clean m-ZrO2(-111), C atom (bonded to 3 H and C; one of 6 alike) of intact adsorbed SiH2(NHtBu)2, adsorbed at an areal density of 0.75/nm² | r²SCAN+rVV10 | length of the C–H bond 1.09 angstrom | d_C-C 1.53 angstrom | vertical distance above the highest heavy atom of the adsorbate-free surface 2.6 angstrom
amorphous SiO2 with 4.1 OH per nm², C atom (in C12H28HfO4; bonded to 3 H and C; one of 8 alike) of reacted Hf(OiPr)4 (split into C9H21HfO3 (on O) and C3H7O (on Si)), coverage 0.34 per nm² | r²SCAN+rVV10 (remark: one small patch, and a learned potential made the glass; the surface is metastable, as it has a lower form; other products may be lower) | length of the C–H bond 1.09 angstrom | d_C-C 1.52 angstrom | vertical distance above the highest heavy atom of the adsorbate-free surface 4.2 angstrom
bare Cu(111), C atom (in CH2; bonded to 2 H, and to 3 Cu of the surface) of the adsorbed product of the step Me* → CH2* + H* (earlier: Me is adsorbed alone), coverage 1.14 per nm² | r²SCAN+rVV10 (remark: the product may have lower forms) | length of the C–H bond 1.10 angstrom | min. C-Cu bond length (to surface) 1.97 angstrom | maximum bond length r_max(C–Cu_surf) 2.03 angstrom | vertical distance above the highest heavy atom of the adsorbate-free surface 1.4 angstrom
amorphous InGaZnO4 surface at a coverage of 6.9 OH per nm², C atom (in C6H14O2Ti; bonded to 3 H and C; one of 4 alike) of the adsorbed product of the step O-H* + O-Ti(OiPr)3* → (O)2Ti(OiPr)2* + iPrOH (earlier: Ti(OiPr)4 binds at O-H and loses OiPr as iPrOH), adsorbed at an areal density of 0.86/nm² | r²SCAN+rVV10 (remark: one small patch, and a learned potential made the glass; the surface is metastable, as it has a lower form; the product may have lower forms) | length of the C–H bond 1.09 angstrom | d_C-C 1.52 angstrom | vertical distance above the highest heavy atom of the adsorbate-free surface 3.1 angstrom
bare Mo(110), C atom (bonded to H, 2 C and Ru, and to Mo of the surface) of intact adsorbed Ru(EtCp)2, coverage 0.89 per nm² | r²SCAN+rVV10 (remark: partly dissociated, with a bond stretched by over 18%) | length of the C–H bond 1.09 angstrom | length of the shortest carbon–carbon bond 1.51 angstrom | longest C-C bond distance 1.55 angstrom | length of the C–Ru bond 2.23 angstrom | C–Mo bond length to the surface 2.23 angstrom | vertical distance above the highest heavy atom of the adsorbate-free surface 2.3 angstrom
bare W(110), C atom (bonded to 3 H and C; one of 4 alike) of intact adsorbed Hf(NEtMe)4, coverage 0.67 per nm² | r²SCAN+rVV10 | length of the C–H bond 1.09 angstrom | d_C-C 1.53 angstrom | vertical distance above the highest heavy atom of the adsorbate-free surface 4.5 angstrom
clean (0001) surface of cobalt, C atom (bonded to 3 H and C) of intact adsorbed EtCOOH, adsorbed at an areal density of 1.19/nm² | r²SCAN+rVV10 | length of the C–H bond 1.09 angstrom | d_C-C 1.52 angstrom | vertical distance above the highest heavy atom of the adsorbate-free surface 3.7 angstrom
AlN(0001) with a 3:4 ratio of adsorbed F to top-layer Al, C atom (bonded to 3 H and Si) of intact adsorbed SiMe3Cl, adsorbed at an areal density of 1.00/nm² | r²SCAN+rVV10 (remark: the slab has an unscreened polarization field; at best metastable, as a reacted form is lower; a bond of the surface opens) | length of the C–H bond 1.09 angstrom | length of the C–Si bond 1.84 angstrom | vertical distance above the highest heavy atom of the adsorbate-free surface 3.1 angstrom
clean (010) surface of β-Ga2O3, C atom (in C4H10Ga; bonded to 3 H and C; 2.4 Å above the adsorbate-free surface's top heavy atom) of reacted GaEt3 (split into C4H10Ga (on O) and C2H5 (on Ga)), adsorbed at an areal density of 0.73/nm² | r²SCAN+rVV10 (remark: the surface is metastable, as it has a lower form; other products may be lower) | length of the C–H bond 1.09 angstrom | d_C-C 1.53 angstrom
NiAl(110) (clean surface), C atom (in a molecule with no bond to the surface; bonded to H, 2 C and Pt; one of 4 alike) of intact adsorbed Pt(MeCp)Me3, adsorbed at an areal density of 1.08/nm² | r²SCAN+rVV10 | length of the C–H bond 1.08 angstrom | length of the shortest carbon–carbon bond 1.42 angstrom | longest C-C bond distance 1.44 angstrom | length of the C–Pt bond 2.35 angstrom | vertical distance above the highest heavy atom of the adsorbate-free surface 3.3 angstrom
hydroxylated α-Al2O3(0001), with 5.1 terminal OH and 5.1 bridging OH per nm², C atom (in C2H8N, which has no bond to the surface; bonded to 3 H and N; one of 2 alike) of reacted HNMe2 (turned into C2H8N (with H from the slab, with no bond to the surface)), coverage 0.73 per nm² | r²SCAN+rVV10 (remark: other products may be lower) | length of the C–H bond 1.09 angstrom | length of the C–N bond 1.48 angstrom | vertical distance above the highest heavy atom of the adsorbate-free surface 2.0 angstrom